Simulation summary

## a free-standing (100) film of 6 cation layers cut from body-centred tetragonal (P42/mnm) ZnO, indexed on a 5.5 × 5.5 × 3.3 Å cell, 2×1 cell, with 4 H2O taken up on each face per 36 Å² cell
one-shot HSE06 on r²SCAN+rVV10 orbitals and geometries results
remark: the same calculation in r2SCAN+rVV10 missed its lab check
surface energy (mean of both faces, relative to the crystal and free H2O at 0 K): -0.8 J/m²
energy change from the bare film (per H2O taken up, negative if favorable): -0.807 eV

## Ni (Fm-3m), (3 -1 1) free surface, unreconstructed, vicinal to (100)
DFT (PBEsol) results
remark: not checked against measurements
surface energy: 2.7 J/m²

## substrate-free Hf0.5Zr0.5O2 film 8 cation layers thick, cut parallel to the (011) plane of the monoclinic P21/c crystal, Hf and Zr in alternate planes, with 3 HCl taken up on each face per 38 Å² cell
one-shot HSE06 on r²SCAN+rVV10 orbitals and geometries results
remark: not checked against measurements
surface energy (mean of both faces, relative to the crystal and free HCl at 0 K): -0.2 J/m²
energy relative to the bulk monoclinic (P21/c) phase and free HCl at 0 K: -58.6 meV per cation
energy change from the bare film (per HCl taken up, negative if favorable): -1.366 eV

## slab model of the orthorhombic Pca21 ZrO2 (011) surface (free-standing, 6 cation layers), polar axis c, with 3 H2O taken up on each face and 1 × (H⁺ taken off on the positive face and H⁺ added on the negative face) per 38 Å² cell
r²SCAN on r²SCAN+rVV10 geometries results
remark: not checked against measurements
surface energy (mean of both faces, relative to the crystal and free H2O at 0 K): -0.2 J/m²
energy relative to the bulk monoclinic (P21/c) phase and free H2O at 0 K: -15.5 meV per cation

## free-standing rutile (P42/mnm) GeO2(110) slab with 4 cation layers, 2×1 cell, with 1 × (O replaced by 2 F) on each face per 36 Å² cell
r²SCAN on r²SCAN+rVV10 geometries results
remark: not checked against measurements
surface energy (mean of both faces, relative to the crystal and free HF and H2O at 0 K): 0.4 J/m²
energy relative to the bulk rutile (P42/mnm) phase and free HF and H2O at 0 K: 121.1 meV per cation
energy change from the bare film (per O replaced by 2 F, taking up HF and giving off H2O, negative if favorable): -1.617 eV
magnitude of the difference between its faces' vacuum levels: 0.00 eV

## unsupported (112) nanosheet comprising 7 cationic layers of t-HfO2 (P42/nmc), indexed on a 3.6 × 3.6 × 5.2 Å cell, bare
LDA on r²SCAN+rVV10 geometries results
remark: not checked against measurements
surface energy (mean of both faces): 1.9 J/m²
magnitude of the difference between its faces' vacuum levels: 0.00 eV